Al$_{2}$Au$_{3}$Pd$_{3}$ (space group R-3m) by rev-vdW-DF2 → DOS within ~0.2 eV of E$_{F}$ 0.357 states/eV per atom
C$_{5}$Hf$_{4}$Ta (space group R-3m), +2% (10-10) biaxial strain, out-of-plane dimension fixed by DFT-PBEsol → DOS within ~0.2 eV of E$_{F}$ 0.214 states/eV per atom, mean in-plane stress (negative in compression) 12.38 GPa